Simulation summary

compound  system  functional  remark  result
Ni(111) with 4.8 Cl per nm² on its terrace  etch step *NiCl + *Cl → NiCl2(g) (the Ni is an adatom, and takes Cl from the terrace), 0.83 nm² cell  r2SCAN+rVV10  not checked against measurements; another form of the site takes a further ligand with no barrier; the saddle may be that of another motion  activation barrier 0.13 eV; reverse barrier (from the adsorbed products) 0.26 eV
regular C-C bond site near the 4H-SiC/SiO2 interface (polar (0001)/(000-1) faces, model 4)  1.1 Å into the 4H-SiC from interface 1, the Si face, (0001), of 4H-SiC against SiO2, total charge +1, reaction: among the atoms of C-H-C, a step that breaks C-H and forms C-C and O-H  r2SCAN + transition-state theory with a kT/h prefactor  one path at one site in one model; a more direct path may be much lower; not checked against measurements  log10 of the zero-point-corrected forward rate per second (at 125 °C) -3.5; log10 of the zero-point-corrected forward rate per second (at 400 °C) 3.4
bimolecular gas-phase abstraction step CH3 + ReF6 → CH3F + ReF5  -  r2SCAN-D4//ωB97X-D3(BJ)  the same calculation in ωB97M-V missed its lab check on transition metals' reaction enthalpies; strong spin-orbit coupling is left out  reaction enthalpy at 298 K -27.5 kJ/mol
amorphous W48N12O40 (a-W48N12O40)  melt-and-quench method  GGA-PBEsol  a learned potential made the glass  density of states at the Fermi level 0.35 states/(eV atom)
amorphous In-Ga oxide (In:Ga = 2:1)  O atom (bonded to 2 In and 1 Ga at 1.87 to 2.07 Å), defect-free, quenched sample 8  HSE06 on r2SCAN geometries  such values missed their lab check; a learned potential made the glass  quadrupole coupling C_Q of ¹⁷O 4.22 MHz
the gas-phase ion-pair formation e⁻ + PCl2(NiPr2) → PCl2⁻ + NiPr2⁺ (rearranged) + e⁻  -  B2GP-PLYP-D3(BJ)//ωB97X-D3(BJ)  not checked against measurements  thermochemical threshold energy at 0 K 6.16 eV
FE Hf0.5Zr0.5O2(111) (Pca2_1) between (111)-oriented platinum plates with no voltage across them  6 cation planes thick, ordered alloy, fcc Pt strained to fit the film, abrupt single-domain model, polarization counted from cubic fluorite, with 1/2 O removed for each outermost cation at its top interface, polarized toward the top interface  PBEsol on r2SCAN+rVV10 geometries  not checked against measurements; an electrode reconstructed  out-of-plane electric field in the film (negative if it opposes the polarization) -1.4 MV/cm
Al(CH3)2Cl on the CH3-modified RuAl(100) slab (aluminum termination, initial CH3 surface density 6.5 per nm²)  slab area 1.07 × 10⁻¹⁴ cm² per cell  rev-vdW-DF2  an adsorbed state may be short-lived  net Bader charge on the adsorbate -0.02 e; work function change on adsorption 0.56 eV; highest harmonic wavenumber of the adsorbate 3006 cm-1